Simulation summary

1. PtRh4Ti [F-43m, cubic]: DFT-LDA N(E) within ~0.2 eV of E_F 1.564 states/eV per atom
2. CuMo2Ti2 [I4/mmm, tetragonal]: DFT-LDA N(E) within ~0.2 eV of E_F 1.021 states/eV per atom
3. Si3SrZn4 [P4/mmm, tetragonal]: GGA-PBEsol N(E) within ~0.2 eV of E_F 0.229 states/eV per atom, arithmetic mean of the Voigt and Reuss shear moduli 36.91 GPa, VRH-averaged elastic modulus E 95.52 GPa, second-order elastic constant C11 113.7 GPa, second-order elastic constant C12 55.52 GPa, second-order elastic constant C13 58.27 GPa
4. BCu2NiSc [P4/mmm, tetragonal]: GGA-PBEsol N(E) within ~0.2 eV of E_F 0.518 states/eV per atom, arithmetic mean of the Voigt and Reuss shear moduli 47.34 GPa, VRH-averaged elastic modulus E 128.9 GPa, second-order elastic constant C11 324.4 GPa, second-order elastic constant C12 63.41 GPa, second-order elastic constant C13 74.61 GPa
5. C2LaLu [R-3m, rhombohedral], on the lattice of LuLaO2: vdW-DF-C09 N(E) within ~0.2 eV of E_F 1.163 states/eV per atom
6. Ir5Re [Cmmm, orthorhombic], +3% biaxial strain in the (001) plane, other dimensions held: r²SCAN N(E) within ~0.2 eV of E_F 0.793 states/eV per atom, energy difference ΔE with respect to the unstrained lattice 64.09 meV/atom, mean in-plane stress σ_∥ (positive = tensile) 22.16 GPa
7. Ti3Zn [Pm-3n, cubic]: PBEsol+SOC N(E) within ~0.2 eV of E_F 1.018 states/eV per atom
8. AlIr2Mn [P4/mmm, tetragonal]: HSE03 N(E) within ~0.2 eV of E_F 0.259 states/eV per atom, spin polarisation of the electronic states near the Fermi level 50.64 %, maximum atom-resolved spin moment 4.211 Bohr magnetons
9. Ag3BCa [P-6m2, hexagonal]: HSE N(E) within ~0.2 eV of E_F 0.242 states/eV per atom
10. CuPdZn [I4mm, tetragonal]: r2SCAN+rVV10 N(E) within ~0.2 eV of E_F 0.323 states/eV per atom, mean Fermi velocity ⟨v_F⟩ 7.682 10⁵ m/s
11. TiPd2 [I4/mmm], -1% uniaxial strain along [001]: SOGGA11 N(E) within ~0.2 eV of E_F 0.748 states/eV per atom, mean Fermi velocity ⟨v_F⟩ 3.031 10⁵ m/s, energy difference ΔE with respect to the unstrained lattice 0.673 meV/atom, uniaxial stress (+ tensile, − compressive) -1.175 GPa
12. TiAl3-type InPd3 [I4/mmm, tetragonal], +0.75% uniaxial strain along [110]: r²SCAN N(E) within ~0.2 eV of E_F 0.360 states/eV per atom, mean Fermi velocity ⟨v_F⟩ 7.279 10⁵ m/s, energy difference ΔE with respect to the unstrained lattice 0.271 meV/atom, uniaxial stress (+ tensile, − compressive) 0.752 GPa
13. Cu2MgPd3 [P-3m1, trigonal]: GGA-PBEsol N(E) within ~0.2 eV of E_F 0.408 states/eV per atom, arithmetic mean of the Voigt and Reuss shear moduli 52.22 GPa, VRH-averaged elastic modulus E 140.5 GPa, second-order elastic constant C11 227.0 GPa, second-order elastic constant C12 105.5 GPa, second-order elastic constant C13 106.4 GPa
14. NbO-type NW: r2SCAN+SOC N(E) within ~0.2 eV of E_F 0.279 states/eV per atom
15. AlZn3 [I4/mmm, tetragonal]: DFT-LDA N(E) within ~0.2 eV of E_F 0.285 states/eV per atom, mean Fermi velocity ⟨v_F⟩ 14.18 10⁵ m/s, ħω_p (directional average) 11.61 eV, unscreened plasma energy in the basal plane 11.66 eV, Drude plasma frequency for light polarized along c 11.51 eV, direction-averaged ρλ 5.905 10⁻¹⁶ Ω m²
16. MoRh [Cmmm, orthorhombic]: HSE N(E) within ~0.2 eV of E_F 0.634 states/eV per atom, mean Fermi velocity ⟨v_F⟩ 4.807 10⁵ m/s
17. Rh2Ru [Immm, orthorhombic]: SCAN+rVV10 N(E) within ~0.2 eV of E_F 0.859 states/eV per atom, mean Fermi velocity ⟨v_F⟩ 5.315 10⁵ m/s
18. Al4FeNi3 [P4/mmm, tetragonal]: AM05 N(E) within ~0.2 eV of E_F 0.604 states/eV per atom
19. GaSiTi [Cmcm, orthorhombic], at 3 GPa: r²SCAN N(E) within ~0.2 eV of E_F 0.475 states/eV per atom
20. Cu3Ti5 [Im-3m, cubic]: GGA-PBEsol N(E) within ~0.2 eV of E_F 1.646 states/eV per atom, arithmetic mean of the Voigt and Reuss shear moduli 24.42 GPa, VRH-averaged elastic modulus E 69.13 GPa, second-order elastic constant C11 153.3 GPa, second-order elastic constant C12 126.8 GPa, second-order elastic constant C44 36.80 GPa
21. LuGa2Ge2 [I4/mmm], on the lattice of LaGa2Ge2: optB88-vdW N(E) within ~0.2 eV of E_F 0.412 states/eV per atom
22. Cu2O2PbSe2Sr [P3m1, trigonal], on the lattice of SrPbCu2O2S2: optPBE-vdW N(E) within ~0.2 eV of E_F 0.801 states/eV per atom
23. CoNbSi [P-62m, hexagonal]: HISS (remark: doubtful: the average over energy may be far from the value at the Fermi level itself, and can even change the other way) N(E) within ~0.2 eV of E_F 0.337 states/eV per atom
24. IrPt [Pmmn, orthorhombic]: WC N(E) within ~0.2 eV of E_F 1.124 states/eV per atom, mean Fermi velocity ⟨v_F⟩ 4.014 10⁵ m/s
25. CuRuZr4 [Cmmm, orthorhombic], +1% biaxial strain in the (100) plane, other dimensions held: r²SCAN N(E) within ~0.2 eV of E_F 0.610 states/eV per atom, energy difference ΔE with respect to the unstrained lattice 3.404 meV/atom, mean in-plane stress σ_∥ (positive = tensile) 2.790 GPa
26. AuSn [Pm-3m, cubic]: GGA-PBEsol N(E) within ~0.2 eV of E_F 0.418 states/eV per atom, mean Fermi velocity ⟨v_F⟩ 12.48 10⁵ m/s, ħω_p (directional average) 9.246 eV, direction-averaged ρλ 7.534 10⁻¹⁶ Ω m², ΔE (vs. P63/mmc phase) 152.1 meV/atom
27. Ag2CaSr [Fm-3m, cubic]: r²SCAN N(E) within ~0.2 eV of E_F 0.755 states/eV per atom, mean Fermi velocity ⟨v_F⟩ 6.027 10⁵ m/s, ħω_p (directional average) 5.704 eV, direction-averaged ρλ 10.95 10⁻¹⁶ Ω m²
28. Ba2Cu2MnO2Se2 [I4/mmm, tetragonal]: PBEsol+SOC N(E) within ~0.2 eV of E_F 0.347 states/eV per atom, maximum atom-resolved spin moment 4.121 Bohr magnetons, maximum on-site orbital magnetic moment (absolute value) 0.003 Bohr magnetons
29. CaLaSi4 [P6/mmm, hexagonal]: GGA-PBEsol N(E) within ~0.2 eV of E_F 0.487 states/eV per atom, ħω_p (directional average) 4.796 eV, unscreened plasma energy in the basal plane 5.421 eV, Drude plasma frequency for light polarized along c 3.196 eV, direction-averaged ρλ 14.07 10⁻¹⁶ Ω m², basal-plane resistivity scaling figure of merit (ρ_0λ) 11.36 10⁻¹⁶ Ω m²
30. LuPb [Cmcm], on the lattice of ScPb: GGA-PBEsol N(E) within ~0.2 eV of E_F 0.501 states/eV per atom, mean Fermi velocity ⟨v_F⟩ 5.219 10⁵ m/s
31. ScGa3Al2 [P-3m1], on the lattice of YGa3Al2: r²SCAN N(E) within ~0.2 eV of E_F 0.211 states/eV per atom, Drude plasma frequency for light polarized along c 3.508 eV, basal-plane resistivity scaling figure of merit (ρ_0λ) 19.71 10⁻¹⁶ Ω m²
32. Ag2CaLa [Fm-3m, cubic], on the lattice of CaMg2La: OFR2 N(E) within ~0.2 eV of E_F 0.944 states/eV per atom, mean Fermi velocity ⟨v_F⟩ 3.814 10⁵ m/s